Calculated properties

Al5As3S3 (space group Pmm2), V_As, Wyckoff site 1c, atomic coordinates 0.5, 0, 0.26
functional: HSE06
remark: further charges may be stable
transition level above valence band (+3/+1): 0.07 eV
transition level below conduction band (+3/+1): 2.23 eV
transition level above valence band (+1/-1): 1.06 eV
transition level below conduction band (+1/-1): 1.24 eV

BaSrCu2Se2F2 (space group P4mm), Li_Sr
functional: r2SCAN with HSE06 band edges
transition level above valence band (0/-1): 0.10 eV
transition level below conduction band (0/-1): 2.43 eV